First-principles data

At the DFT-PBEsol level, a neutral Ag interstitial in SrAgIn2Sn (I4mm) (25-atom cell, from the pure elements) shows a defect formation enthalpy ΔH$_{f}$ of 1.38 eV.

At the optB88-vdW level, a freestanding sheet of Hf$_{3}$S$_{2}$SeTe$_{3}$ (R3) (1 ML) (remark: doubtful: it includes the strain energy of another functional's geometry) shows a formation energy per atom of -1.20 eV atom⁻¹.

At the DFT-r2SCAN level, the (11-20) surface of LaScNi2Si2 (P-3m1) (8.2 Å film) shows a computed bandgap of 0.00 eV.

According to DFT-PBEsol, Pb substituting for W in D019 WIr3 (P63/mmc) (1 in 6) has a density of electronic states g(E) within roughly 0.4 eV on either side of the Fermi level of 0.488 states/eV per atom.

At the DFT-HSE06 level, the (10-11) surface of Au3In3Sn (R-3) (13.1 Å film) (remark: doubtful: it includes the strain energy of another functional's geometry) shows a specific surface energy of 0.45 J m⁻².

According to r2SCAN+D3(BJ), Nb$_{2}$MoS$_{5}$Se (Cm) has an incompressibility of 53 GPa.

At the PET-OMat-S (machine-learned potential) level, Pt$_{2}$CoPdNi$_{4}$Si$_{4}$ (I4mm) shows a mean atomic volume of 12.5 Å³ per atom.

According to DFT-r2SCAN, S$_{\mathrm{Bi}}^{×}$ in Y$_{5}$Bi$_{4}$S (I4/m) (30-atom host supercell) has a density of electronic states g(E) within roughly 0.4 eV on either side of the Fermi level of 0.305 states/eV per atom.